Within r²SCAN, AuTi$_{3}$C (space group Pm$\bar{3}$m, no. 221) is found to have an electronic DOS in a window of about ±0.4 eV centered on the Fermi energy of 0.576 states/eV per atom.
Sc2MnS4 (space group C2/m) was studied in PBEsol+DMFT, where its largest lasting magnetic moment of any d shell in the paramagnetic regime equals 4.721 μ_B and its largest instantaneous d-shell moment m$_{inst}$ equals 4.751 μ_B.
CoPdO$_{2}$ delafossite was studied in BEEF-vdW, where its electronic DOS in a window of about ±0.2 eV centered on the Fermi energy equals 0.180 states/eV per atom and its mean Fermi velocity ⟨v$_{F}$⟩ equals 4.710 10⁵ m/s.
Within HISS, the (010) face of MnBa$_{2}$B$_{2}$O$_{6}$ (space group C2/m, no. 12) (8.0 Å film) (remark: not the ground state) is found to have a highest spin moment of any atom of 4.431 μ_B.
BiCaO$_{2}$Cl (space group P2$_{1}$/m, no. 11) was studied in SCAN+rVV10 (remark: doubtful: it includes the strain energy of another functional's geometry), where its formation energy equals -2.22 eV atom⁻¹.
Within HSE06, PtIrBaO$_{6}$ (space group P312, no. 149) is found to have a formation energy of -1.13 eV atom⁻¹.
The (010) face of AlMnB (space group C2/m, no. 12) (4.4 Å film) was studied in LDA, where its workfunction equals 4.60 eV.
Within r²SCAN, the (100) face of WLiRbO$_{4}$ (space group I$\bar{4}$, no. 82) (11.5 Å film) is found to have a conduction band minimum below the vacuum level of 1.85 eV.